Simulation summary

When ordered CdSe0.25S0.75 in P-43m, no. 215 is calculated with PBEsol, the calculated band gap is 0.8 eV.

When ordered ScSe0.8S0.2 in I4/m, no. 87 is calculated with HSE06, the calculated band gap is 0.0 eV.

We ran HSE06 on Cd2Pb3Sn3S8 in Pmm2, no. 25 and found that its calculated band gap is 0.2 eV.

We ran SOGGA on a thin film exposing the (100) face of In2Te (about 9 Å thick, with Ag for the outermost In) and found that its calculated band gap is 0.0 eV.

We ran r²SCAN+D3(BJ) on a two-dimensional crystal of GaBNP in C2/m, no. 12 (2 layers) and found that its calculated band gap is 1.6 eV.

When TiNi6Ga in P4/mmm is calculated with OFR2, the calculated band gap is 0.0 eV.

When Hf2PSe (11-20) in R3m, no. 160 (5.4 Å film) is calculated with HSE06, the calculated band gap is 0.0 eV.

We ran HSE06 on Sc2C3N6 in R32 and found that its calculated band gap is 4.2 eV.

When Ag4SnSe5 (001) in I4/m, no. 87 (10.9 Å film) is calculated with BEEF-vdW, the calculated band gap is 0.0 eV.

When the (010) surface of AgAlS2 in Pna21 (15.7 Å film) is calculated with HISS, the calculated band gap is 3.8 eV. In the lab, bulk AgAlS2 (chalcopyrite, I-42d) shows a band gap of 3.13 eV.

We ran PBEsol on MnRhNiGa (110) in F-43m, no. 216 (6.2 Å film) and found that its calculated band gap is 0.0 eV.

We ran MS-B86bl on MgYAl4 (100) in Immm, no. 71 (8.9 Å film) and found that its calculated band gap is 0.0 eV.